Al2C4Ti2W [R-3m] by DFT-r2SCAN => mean atomic volume 11.1 Å^3/atom